thermal ALD of NiSi2 on Si-terminated NiSi2(111) from Ni(CH2CHCH2)2, then SiH2Cl2, doses: 10 Pa for 2 s then 100 Pa for 10 s, with 5 s purges; a mean-field microkinetic model on RPBE//rev-vdW-DF2 (worse than guessing on published processes) (remark: this model missed its lab check; growth from the precursor alone may be false; the model has no sink for the precursor's carbon, so any that stays limits growth; saturation is unsure, as dense layers rebuild the surface; no growth of NiSi2, with solid SiC favoured; that may be false, as this functional puts deposition too far uphill); net Ni growth per cycle (100 °C) 0.00 atoms/nm²; net Si growth per cycle (100 °C) 0.00 atoms/nm²
thermally activated ALD of NiSi on Ni/Si-terminated NiSi(111) with Ni[MeC(NMe)2]2 in the first half-cycle and SiH3N(CH3)2 in the second, doses: 10 Pa for 2 s then 100 Pa for 10 s, with 5 s purges, Me-amd: N,N'-dimethylacetamidinate; a mean-field microkinetic model on RPBE//rev-vdW-DF2 (worse than guessing on published processes) (remark: this model missed its lab check; growth from the precursor alone may be false; the precursor already loosens a ligand as it lands; the model has no sink for the precursor's carbon, so any that stays limits growth; saturation is unsure, as dense layers rebuild the surface; no growth of NiSi, with solid Si3N4 favoured; that may be false, as this functional puts deposition too far uphill); net Ni growth per cycle (100 °C) 0.00 atoms/nm²; net Si growth per cycle (100 °C) 0.00 atoms/nm²
Ni2Si thermal ALD recipe (substrate: Ni-terminated δ-Ni2Si(100), axis convention: b < a < c, pulse order: Ni(CO)4, Si2Cl6, H2), doses: 10 Pa for 2 s then 100 Pa for 10 s then 100 Pa for 10 s, with 5 s purges; a mean-field microkinetic model on optB88-vdW//rev-vdW-DF2 (worse than guessing on published processes) (remark: this model missed its lab check; growth from the precursor alone may be false; the model has no sink for the precursor's carbon, so any that stays limits growth; unlimited, CVD-like growth from an endless supply of gas, off the film's composition, with solid C favoured); net Ni growth per cycle (100 °C) 6400 atoms/nm²; net Si growth per cycle (100 °C) 0.015 atoms/nm²; net Ni growth per cycle (200 °C) 150000 atoms/nm²; net Si growth per cycle (200 °C) 0.84 atoms/nm²; net Ni growth per cycle (300 °C) 170000 atoms/nm²; net Si growth per cycle (300 °C) 2.1 atoms/nm²